Calculated properties

When the band of the O-H stretch of OH bonded to Si (one mode per cell) at the reacting site before the step Mg-O-H* + HfCl4 → Mg-O-HfCl3* + HCl (earlier: MgCp2 binds at O-H and loses Cp as CpH, then H2O replaces the grafted group's Cp with OH, releasing CpH) on SiO$_2$(101) (α-cristobalite, 4.9 single silanols/nm²) (in-plane cell area of 1.6 nm²) is calculated with rev-vdW-DF2 (remark: other bonds also changed, which the equation doesn't show), the mean bond length ⟨r⟩ of the stretching bonds is 0.975 Å.